1. Ru deposition on an Ru(0001) substrate by thermal ALD with sequential exposures to Ru3(CO)12 and then O3, doses: 10 Pa for 2 s then 100 Pa for 10 s, with 5 s purges: a mean-field microkinetic model on optB88-vdW//rev-vdW-DF2 (worse than guessing on published processes) (remark: this model missed its lab check; the model has no sink for the precursor's carbon, so any that stays limits growth; unlimited, CVD-like growth from an endless supply of gas) net Ru growth per cycle at 100 °C 6.5 atoms/nm², net Ru growth per cycle at 200 °C 3200 atoms/nm²